Within r2SCAN on HSE06 geometries, the gallium-nitrogen pair (Ga$_\text{Al}$–N$_\text{i}$) in wurtzite aluminium nitride [P6$_{3}$mc, #186] (charge +1, spin 1, about Cs symmetry, nucleus: Ga with 4 N at 1.89 to 1.96 Å, part of the defect, 1.96 Å from the atom with the most spin) is found to have a quadrupole coupling eQVzz/h of ⁶⁹Ga of 45.9 MHz and a net spin on the atom (in its Voronoi cell) of 0.031 electrons.

The lanthanum-vacancy pair (La$_\text{Hf}$–Va$_\text{O}$) in hafnium(IV) oxide [Pca2$_{1}$, #29] (charge 0, spin 1/2, on the O site with 3 Hf at a mean 2.10 Å, about C1 symmetry, nucleus: La with 7 O at 2.30 to 2.82 Å, part of the defect, 3.68 Å from the atom with the most spin) was studied in r2SCAN on HSE06 geometries (remark: the electron may be partly the host's own), where its net spin on the atom (in its Voronoi cell) equals 0.207 electrons.

Within BEEF-vdW on rev-vdW-DF2 geometries, an ordered monolayer of the thiol C11H25NS (R-SH → RS* + H*, R = 11-aminoundecyl, H* on a surface anion) on bare monoclinic ZrO2(-111) (remark: not checked against measurements; a small difference, which magnifies errors; at one density or more, protons moved, so the layer isn't quite the equation's product) is found to have a reaction energy per added molecule (on going from 2.25 to 4.51 per nm², negative if favourable) of -0.8 eV.

Within ωB97X-D3(BJ), gaseous GeH(NH2)3 is found to have a dipole moment of 1.08 D.

Within DD-r2SCAN, a tungsten interstitial (W$_\text{i}$) in alpha-aluminum(III) oxide (spin magnetic moments of 0 and 1 μB in charge states +4 and +3, respectively) (remark: the same atoms are lower as another defect; a lower electronic state was found; one charge is never the lowest (negative U); the spin is unsure; it has rearranged away from the named sites; such values missed their lab check) is found to have a relaxation energy (charge +4, from the geometry of charge +3) of 1.33 eV, a Huang Rhys factor (charge +4, from the geometry of charge +3) of 32, an effective phonon energy (charge +4, along the +4/+3 configuration coordinate) of 33 meV, a relaxation energy (charge +3, from the geometry of charge +4) of 1.26 eV, a Huang Rhys factor (charge +3, from the geometry of charge +4) of 30 and an effective phonon energy (charge +3, along the +4/+3 configuration coordinate) of 33 meV.

the reaction TiCpCl3* → TiCl3* + (Cp)* on Si/Ti-terminated C54-TiSi2(131) (axes a < b < c) was studied in harmonic transition-state theory on RPBE//rev-vdW-DF2 (remark: it probably has a faster way to split; DFT didn't follow the whole path), where its log10 of the forward rate constant in s⁻¹ (200 °C) equals 0.6, its log10 of the forward rate constant in s⁻¹ (300 °C) equals 2.8, its log10 of the forward rate constant in s⁻¹ (400 °C) equals 4.4, its log10 of the backward rate constant in s⁻¹ (300 °C, per site at unit coverages) equals -12.7 and its log10 of the reaction probability per collision from the gas (300 °C) equals -7.6.

the reactant complex of the gas-phase protolysis Zr(NH2)2Cl2 + NH3 → Zr(NH2)3Cl + HCl (singlet) was studied in PW6B95-D3(BJ)//ωB97X-D3(BJ) (remark: not checked against measurements), where its enthalpy at 298 K relative to the separated reactants equals -72.3 kJ/mol.

Within rev-vdW-DF2//r2SCAN+rVV10, the reaction O-H* + Si(OMe)4 → O-Si(OMe)3* + MeOH (first ligand exchange) on α-cristobalite SiO2(101) with 4.9 single silanols per nm² (1.63 nm² cell) (remark: r2SCAN+rVV10 missed its lab check on barriers; a higher saddle may lie on the way) is found to have an activation barrier (from the adsorbed state) of 1.02 eV, a transition-state energy (relative to the separated reactants) of 0.00 eV and a reverse barrier (from the adsorbed products) of 0.84 eV.

A Hf atom (bonded to 1 N at 2.06 Å and 5 O at 2.09 to 2.41 Å; bonded to the added N; 2.9 Å into the monoclinic HfO2(001) from the electrode's outer plane) at N on O's site (1.7 Å into the monoclinic HfO2(001) from the electrode's outer plane) in a stack of monoclinic HfO$_{2}$(001) film with Ti$_{3}$AlC(001) top and bottom electrodes was studied in LAK ΔSCF on r2SCAN geometries (remark: atoms' shifts narrowly missed their lab check; one small model of the interface; atoms move off their sites; the stack's own moments are left out; without the defect, a final state screened by an electron from the metal, up to 1 eV under the poorly screened one; a final state screened by an electron from the metal, up to 1 eV under the poorly screened one; the frozen core made Hf's shifts 21% too large in test molecules), where its core-level Hf 4f binding-energy shift (relative to the same atom without the defect) equals -0.60 eV.

The carbon-tantalum pair (C$_\text{O}$–Ta$_\text{Hf}$) in hafnium zirconate [Pc, #7] (polar orthorhombic polymorph, (001) planes occupied alternately by hafnium and zirconium, defect of net charge +3 at the oxygen position 2.04 to 2.13 Å from 2 Hf and 2.17 Å from 1 Zr) was studied in DFT (r2SCAN), where its Bader charge of Zr (one atom 3.7 Å from the defect's centre) equals 2.69 e.

the gas-phase EI fragmentation pathway Fe(CO)$_{4}$(PF$_{3}$) + e⁻ → [Fe(CO)$_{3}$(PF$_{3}$)]⁺ + CO + 2e⁻ was studied in B2GP-PLYP-D3(BJ)//ωB97X-D3(BJ) (remark: not checked against measurements; the double hybrid and the other functionals disagree; a ground state's spin is unsure), where its thermochemical threshold energy at 0 K equals 11.06 eV.

the step Mo(acac)3* → Mo(CH$_{3}$C(O)CC(CH$_{3}$)O)(acac)2* + H* on the (110) face of molybdenum precovered by 14.3 Zn atoms per nm² (1.75 nm² cell, acac: acetylacetonate) was studied in rev-vdW-DF2 (remark: this method missed its lab check on clean surfaces' barriers), where its activation barrier from the adsorbed reactant equals 1.73 eV and its energy of the transition state relative to the gas-phase reactant equals 1.09 eV.

Within HSE06 on r2SCAN geometries, 4H-SiC:Cd (P63mc, [Cd] = 3.0×10²¹ cm⁻³, 6.25% of C sites) (neutral dopant in a periodic supercell, hexagonal site with 4 Si neighbors, undoped r2SCAN lattice parameters, 3m site symmetry, without SOC) (remark: not checked against measurements; the structure may be peculiar to so small a cell; another form is close in energy, and other methods may prefer it) is found to have a shift on doping of the lowest level into which the valence band edge splits of -0.274 eV, a spectral weight of the lowest level into which the valence band edge splits of 72 %, a shift on doping of the second-lowest level into which the valence band edge splits of 4.686 eV and a spectral weight of the second-lowest level into which the valence band edge splits of 7 %.

H$_{3}$PO$_{4}$ attack on a TaO(OH)$_{2}$-OTaO(OH)$_{2}$ cluster representing Ta$_{2}$O$_{5}$ with Ta–O bond rupture in aqueous medium (extra explicit waters: 6, etchant: 1 M, path: new group binds to the metal first) was studied in ωB97M-V/C-PCM//B3LYP-D4 (remark: this method missed its lab check; in ωB97M-V/SMD it lies below a neighboring minimum, so is no barrier from that side; includes the metal's uptake of water; the metal may hold too few waters; forms with a further bridge, which can be much lower, were left out), where its Gibbs energy of the second transition state relative to the separated reactants (H transfer, 25 °C) equals -149.2 kJ/mol and its Gibbs energy of the third transition state relative to the separated reactants (H transfer, 25 °C) equals -121.6 kJ/mol.

Within rev-vdW-DF2, cyclo[C(CH$_{3}$)N(CH$_{3}$)SiH$_{2}$N(CH$_{3}$)] on Ni/Si-terminated NiSi(010) (b < a < c) is found to have a shortest bond from adsorbate C to surface Si of 2.00 Å, a shortest bond from adsorbate N to surface Ni of 2.06 Å, a shortest bond from adsorbate Si to surface Si of 2.40 Å, a shortest bond from adsorbate Si to surface Ni of 2.48 Å, a shortest bond from adsorbate H to surface Ni of 1.70 Å and a shortest bond from adsorbate N to surface Si of 1.83 Å.

Within HSE06 on r2SCAN geometries, an O atom (bonded to 4 In; 2.98 Å from the defect) at an O vacancy (charge 0; the missing O was bonded to 4 In; nearest metals In at 1.9 Å, In at 2.1 Å, In at 2.3 Å, In at 2.8 Å and In at 3.9 Å) in In$_{2}$O$_{3}$ (amorphous) (remark: such values missed their lab check; a learned potential made the glass; the structure isn't a minimum in HSE06; it may ionize in a larger cell) is found to have a quadrupole coupling C_Q of ¹⁷O of 5.25 MHz.